DFT results

Within PBEsol on HSE06 geometries, Mn on Ti's site in tetragonal SrTiO3 [I4/mcm] (charge 0, spin 3/2, about C1 symmetry, nucleus: Sr with 12 O at 2.67 to 2.88 Å, 3.34 Å from the atom with the most spin, mean of 6 alike) (remark: some of the distortion may be the host's own; its structure isn't quite that of the measured centre) is found to have a ⁸⁷Sr quadrupolar coupling constant CQ of 2.20 MHz and a Voronoi spin population of the atom of 0.003 electrons.
A pair made of hafnium-site magnesium and hafnium-site strontium in HZO (HfZrO₄) [Pc] (polar orthorhombic phase, Hf and Zr in alternate (001) planes, charge -1, spin 1/2, about C1 symmetry, nucleus: Sr with 7 O at 2.32 to 2.49 Å, part of the defect, 3.2 Å from the atom with the most spin) was studied in DD-PBE0 on HSE06 geometries (remark: this charge is never the stable one; the sign means little, as η is near 1), where its ⁸⁷Sr quadrupolar coupling constant CQ equals -60.9 MHz.